DFT results

At the HSE level, Rb3B3O7 in P-1, no. 2 shows a formation energy of -2.1 eV per atom. At the r²SCAN level, Au3In2 in P-3m1 shows a formation energy of -0.2 eV per atom. At the r²SCAN level, chalcopyrite ZnGeAs2 in I-42d shows a formation energy of -0.2 eV per atom. As measured, it has a formation enthalpy of -73.2 kJ/mol, or -0.19 eV/atom. At the r²SCAN level, LiBaBO3 in P2_13, no. 198 shows a formation energy of -2.8 eV per atom. At the r²SCAN level, RhTc2O6 in P-31m, no. 162 shows a formation energy of -1.4 eV per atom. At the r²SCAN level, Sr2MgSb2 in Cmc2_1, no. 36 shows a formation energy of -1.1 eV per atom. At the r²SCAN level, MnAl3As4 in P-43m, no. 215 shows a formation energy of -0.5 eV per atom. At the r²SCAN level, Ac2S3 in Pnma, no. 62 shows a formation energy of -2.5 eV per atom. At the r²SCAN level, NaZr2CS2 in P-3m1, no. 164 shows a formation energy of -1.5 eV per atom. According to SCAN, Ba2SrCaF8 in I4/mmm has a formation energy of -4.2 eV per atom. At the r²SCAN level, Pb2MgZn7Sn2O8 in Cm, no. 8 shows a formation energy of -1.3 eV per atom. At the r2SCAN+U level, KNi2AlO6 in R-3 shows a formation energy of -1.7 eV per atom.